{"formula": "TaZnPtNi", "sg": "I-4m2", "xc": "GGA-PBEsol", "electronic DOS in a window of about ±0.2 eV centered on the Fermi energy [states/eV per atom]": 0.636, "average vF [10⁵ m/s]": 3.045, "Hill shear modulus [GPa]": 45.14, "Hill-averaged Young's modulus [GPa]": 126.9, "elastic constant C11 [GPa]": 248.0, "elastic constant C12 [GPa]": 224.6}